{"compound": "InGa₃AlP₅", "space_group": "R3m", "method": "DFT (r2SCAN)", "lowest zone-center optical phonon frequency (negative if imaginary) [cm-1]": 50.28}
{"compound": "CsLiMnTe₂", "space_group": "I-4m2", "method": "SevenNet-0 (machine-learned potential)", "remark": "not the ground state", "GH [GPa]": 6.93, "modulus of elasticity (Hill average) [GPa]": 18.47, "elastic stiffness c11 [GPa]": 34.36, "elastic stiffness c12 [GPa]": 13.17, "elastic stiffness c13 [GPa]": 13.88, "elastic stiffness c33 [GPa]": 20.54}
{"compound": "Li₂CdSnS₃Se", "space_group": "Cm", "method": "hybrid DFT (HSE06)", "formation energy [eV atom⁻¹]": -0.96}
{"compound": "LiMgSeI", "space_group": "R3m", "method": "DFT (r2SCAN)", "formation energy [eV atom⁻¹]": -1.45}